First-principles data

Compound	Symmetry	Case	Method	Result
FePO4	P-1	neutral Li interstitial, 36-atom cell	DFT (r2SCAN)	maximum displacement of a host atom from its unrelaxed position 0.212 Å
Ca2Ni3CuGa4	P-4m2	-	DFT (r2SCAN)	unit-cell edge length a 4.188 Å; unit-cell parameter c 9.523 Å